First-principles data

According to AM05, the Mn$_{\mathrm{Co}}$ defect (site 1 of 2) in tavorite-type LiCoSO$_4$F (1/4 substitution) has a net spin moment of the cell of 13.97 μB and a largest spin moment on one atom of 4.534 μB.
According to HSE06, germanium(IV) selenide [P4$_1$2$_1$2] has a density of 4.512 g/cm³, a mean distance to the nearest neighbour of 2.347 Å, a lattice constant a of 6.236 Å, a lattice constant c of 8.729 Å and a mean distance from Se to its 2 nearest neighbours of 2.372 Å. Experiment gives GeSe2 (orthorhombic) a density of 4.345 g/cm³.
According to r2SCAN, the B$_{\mathrm{C}}$ defect in Ni$_3$AuC [Pm-3m] (1/7 substitution) has a substitution energy of -0.27 eV.
At the PBEsol level, a (10-11)-oriented magnesium hafnate surface [R-3] (17.5 Å slab) shows an electron affinity of 2.51 eV.
At the LAK level, ordered Sn$_{0.0625}$Ge$_{0.875}$Si$_{0.0625}$ [P3m1] (remark: doubtful: it includes the strain energy of another functional's geometry) shows an energy of formation of 0.06 eV per atom.
According to PBEsol, a (10-11)-oriented Mn$_2$Fe$_2$Co surface [R-3m] (6.3 Å slab) (remark: doubtful) has a net moment of 1.28 μB per atom.
At the MACE-MPA-0 (machine-learned potential) level, a (11-20)-oriented ordered Ba$_{0.5}$Sr$_{0.5}$PdP surface [P-3m1] (4.1 Å slab) (remark: doubtful) shows a surface energy of 0.85 J/m².
At the TASK level, TaMoS4 [Pc] shows a density of states within about 0.4 eV of the Fermi level of 0.401 states/eV per atom.
According to r2SCAN, the Si$_{\mathrm{Sb}}$ defect in V$_6$GeSb [Pm-3] (1/4 substitution) has a substitution energy of -1.08 eV.
At the PBEsol level, ZrNbFe$_3$Co [R3m] (remark: not the ground state; doubtful) shows a net moment of 0.39 μB per atom.
According to PBEsol, a (11-20)-oriented film of In$_2$AuCoSb$_2$ (around 9 Å in thickness, indices relative to the ordered structure's axes, outermost In exchanged for Sn) has a mean distance to the nearest neighbour of 2.597 Å, a height between the outermost atoms of 6.823 Å and a distance from a replaced site to the nearest atom of the rest of the film of 2.679 Å.
At the HSE06 level, a (110)-oriented CoPtCuAl$_5$ surface [P4mm] (6.0 Å slab) (remark: doubtful) shows a work function of 4.65 eV.
At the vdW-DF level, the Mn$_{\mathrm{Ni}}$ defect in PdNiGe [P4/nmm] (1/8 substitution) (remark: doubtful: it includes the strain energy of another functional's geometry) shows a substitution energy of 0.64 eV.
At the r2SCAN level, the (100) surface of Cs2RhF4Cl2 [I4/mmm] (10.4 Å film) shows a theoretical band gap of 0.31 eV.
At the AM05 level, Sc$_2$Ni [Fd-3m] shows a theoretical gap between filled and empty levels of 0.000 eV.
According to HSE12s, LaNiO6I [P312] has a largest spin moment on one atom of 1.798 μB.